Simulation summary

The etch step (*C)3Si• + COF2(g) → (*C)3SiF + COF(g) (the dangling bond taking F from COF2) on 4H-SiC(0001), with one H on each top Si atom (0.98 nm² cell) was studied in r2SCAN+rVV10 (remark: on the hexagonally stacked one of this polytype's two terraces), where its length of the new Si-F bond in the product equals 1.61 Å.